Computed values

Task: estimate the r2SCAN+rVV10//rev-vdW-DF2 result for an adlayer of NH on Al/Cu-terminated η2-CuAl(001) (axes b < c < a) (1.23 nm² cell) (remark: not checked against measurements; the surface itself rearranges; at best metastable in rev-vdW-DF2).
Answer: E_form per adsorbate (mean, 8.9 nm⁻², reference states NH3(g), H2(g)) -0.72 eV